tetragonal Nb4N3 (I4/mmm, tetragonal), H(i) diffusion, at the highest saddle for diffusion within the (001) plane, H next to 1 N | r²SCAN | lower vibrational energy ħω of H perpendicular to the migration path (host atoms fixed): 195 meV | higher H vibrational frequency ħω normal to the jump path in a rigid host lattice: 352 meV
cubic NiSi2 (Fm-3m, cubic), interstitial H, most stable site, H next to 8 Si and 6 Ni | r²SCAN | H vibrational energy ħω (lowest of three modes, frozen host lattice): 93 meV | ħω_2 of H in the frozen host (ω1 ≤ ω2 ≤ ω3): 93 meV | highest of the three localised-mode energies of hydrogen (frozen host): 93 meV